Simulation summary

Task: estimate the r2SCAN meta-GGA result for chromium diffusing by the vacancy mechanism in tetragonal Ru2Al3 (I4/mmm) (replacing ruthenium, with a ruthenium-site vacancy as its partner).
Answer: Bader atomic charge of chromium in the transition-state configuration 0.04 e, Cr magnetic moment at the saddle point 3.06 μ_B, relaxation volume ΔV_rel at the transition state 6.6 Å3, shortest Cr-Al interatomic distance at the saddle point 2.63 Å and shortest Cr-Ru interatomic distance at the saddle point 2.92 Å